Calculations on gaseous V(O)Me3⁻ (doublet, anion of: trimethyloxovanadium) with ωB97X-D3(BJ) yield a largest C-V-O angle of 117 degrees.